At the DFT-r2SCAN level, Al2 Co1 Cu1 (P4/mmm, No. 123) shows an average DOS within approximately ±0.2 eV of the Fermi level of 0.275 states/eV per atom, a Fermi velocity averaged over the Fermi surface of 7.659 10⁵ m/s, a DOS spin polarization near E$_{F}$ of 0.39 % and a max. atomic spin moment m$_{s}$ of 0.769 Bohr magnetons.

At the BLYP level, Ag1 Se1 Te1 Zr1 (R3m, No. 160) (4 GPa) shows an average DOS within approximately ±0.2 eV of the Fermi level of 0.575 states/eV per atom and a Fermi velocity averaged over the Fermi surface of 3.996 10⁵ m/s.

At the DFT-r2SCAN level, S4 Sn1 Ti1 (Cmmm, No. 65) shows an average DOS within approximately ±0.2 eV of the Fermi level of 0.077 states/eV per atom.

According to DFT (LDA), C3 Ge1 Sn4 (P3m1, No. 156) (-1.5% [0001] uniaxial strain) has an average DOS within approximately ±0.2 eV of the Fermi level of 0.191 states/eV per atom.

According to DFT-PBEsol, Fe1 N1 O2 Sr1 (P4/mmm, No. 123) (2.5 GPa) has an average DOS within approximately ±0.2 eV of the Fermi level of 0.434 states/eV per atom, a DOS spin polarization near E$_{F}$ of -13.43 % and a max. atomic spin moment m$_{s}$ of 1.882 Bohr magnetons.

According to DFT (LDA), C7 Sn1 (Cm, No. 8) has an average DOS within approximately ±0.2 eV of the Fermi level of 0.223 states/eV per atom.

According to DFT-PBEsol, Au1 Br6 Ga1 Rb2 (Fm$\bar{3}$m, No. 225) has an average DOS within approximately ±0.2 eV of the Fermi level of 0.174 states/eV per atom.

At the DFT-PBEsol level, TaGe2Sb (R3m) (+2% biaxial strain in the (0001) plane) shows an average DOS within approximately ±0.2 eV of the Fermi level of 0.524 states/eV per atom, a Fermi velocity averaged over the Fermi surface of 3.713 10⁵ m/s, a strain energy E$_{s}$ of 5.887 meV atom⁻¹ and a ⟨σ$_{∥}$⟩ (tension positive) of 2.451 GPa.